Relaxed structures from a DFT study of the reaction Al(CH3)2Cl* → Al(CH3)Cl* + CH3* on Al/Co-terminated CoAl(110) precovered with 6.6 CH3 per nm²

They can include metastable forms and reference structures, such as a clean host or a free molecule. Learned potentials proposed many of the starting structures, and made any amorphous part.

A slab (Al32C6Co32H18), relaxed in rev-vdW-DF2 with the first 32 atoms held:
88
Lattice="9.8332 0 0 -3.2777 9.2708 0 0 0 25" pbc="T T F"
Al 0 0 6
Co 2.458 0 6
Al 4.917 0 6
Co 7.375 0 6
Co -0.819 2.318 6
Al 1.639 2.318 6
Co 4.097 2.318 6
Al 6.555 2.318 6
Al -1.639 4.635 6
Co 0.819 4.635 6
Al 3.278 4.635 6
Co 5.736 4.635 6
Co -2.458 6.953 6
Al 0 6.953 6
Co 2.458 6.953 6
Al 4.917 6.953 6
Co 0.819 1.159 8.007
Al 3.278 1.159 8.007
Co 5.736 1.159 8.007
Al 8.194 1.159 8.007
Al 0 3.477 8.007
Co 2.458 3.477 8.007
Al 4.917 3.477 8.007
Co 7.375 3.477 8.007
Co -0.819 5.794 8.007
Al 1.639 5.794 8.007
Co 4.097 5.794 8.007
Al 6.555 5.794 8.007
Al -1.639 8.112 8.007
Co 0.819 8.112 8.007
Al 3.278 8.112 8.007
Co 5.736 8.112 8.007
Co 2.48 0.002 10.008
Al 4.94 0.003 10.029
Co -0.806 2.313 9.995
Al 1.649 2.337 10.014
Co 4.091 2.324 9.991
Al 6.564 2.314 9.987
Co 0.802 4.646 9.999
Al 3.25 4.626 10.01
Co 5.715 4.638 9.996
Al 8.175 4.632 10.041
Co 2.459 6.947 10.011
Al 4.912 6.948 10.045
Co 7.372 6.951 9.997
Al -3.259 9.265 10.046
Co 4.114 9.257 9.995
Al -0.004 6.963 10.055
Al 8.272 1.105 12.016
Al 3.341 1.173 12.02
Co 5.833 1.23 11.969
Co 0.874 1.269 12.007
Co 7.348 3.369 11.992
Al -0.067 3.518 12.025
Al 4.913 3.461 11.996
Co 4.05 5.7 11.994
Al 1.557 5.806 12.021
Al 6.536 5.777 12.036
Al -1.614 8.112 12.031
Co 0.884 8.193 12.04
Co 2.433 3.479 12.11
Co -0.879 5.78 12.076
Al 3.28 8.12 12.063
Co 5.749 8.087 12.085
C 6.104 2.629 13.634
C 2.894 5.061 13.649
C 2.02 1.905 13.68
H 1.075 1.245 13.786
H 3.857 5.698 13.758
H 7.092 3.085 13.933
C 1.628 8.207 13.972
H 6.122 1.597 14.051
C -0.965 5.736 14.115
C 5.863 8.067 14.129
H 2.796 1.31 14.21
H 5.341 3.184 14.22
H 2.135 5.657 14.198
H 1.795 2.751 14.341
H 3.102 4.207 14.306
H 2.672 7.978 14.289
H 1.416 9.179 14.44
H -0.112 5.182 14.548
H 7.96 5.256 14.512
H -0.928 6.755 14.53
H 1.006 7.449 14.475
H 6.895 7.985 14.512
H 5.299 7.225 14.561
H 5.448 8.994 14.558
